Simulation summary

Formula & Space group & measured & Functional & μ₀M_spin [T] \\
\hline
CrMnFe2 & Immm & - & r²SCAN with spin–orbit coupling & 1.37 \\
Eu$_{2}$Si$_{5}$N$_{8}$ & Pmn2$_{1}$ & - & r²SCAN with spin–orbit coupling & 0.90 \\
Fe$_{6}$MgSc$_{12}$ & Im$\bar{3}$ & - & r²SCAN with spin–orbit coupling & 0.22 \\
η-carbide Co$_{6}$W$_{6}$C & - & - & r²SCAN with spin–orbit coupling & 0.70 \\
GaMn$_{2}$Se$_{4}$ & Fd$\bar{3}$m & - & r²SCAN with spin–orbit coupling & 0.67 \\
ScMnRhPd & F-43m & - & r²SCAN with spin–orbit coupling & 0.84 \\
WMnCo2 & Fm-3m & - & r²SCAN with spin–orbit coupling & 1.54 \\
full-Heusler InMnCu$_{2}$ & - & saturation magnetisation = 0.77 T (0 K) & r²SCAN with spin–orbit coupling & 0.80 \\
ScCo6Zn6 & Immm & - & r²SCAN with spin–orbit coupling & 0.59 \\
CuCo$_{4}$Hf & F$\bar{4}$3m & - & r²SCAN with spin–orbit coupling & 0.89 \\
Os$_{7}$Lu$_{4}$Ge$_{6}$ & Im$\bar{3}$m & - & r²SCAN with spin–orbit coupling & 0.07 \\
Mn$_{2}$HfGe$_{2}$ & I4/mmm & - & r²SCAN with spin–orbit coupling & 0.75 \\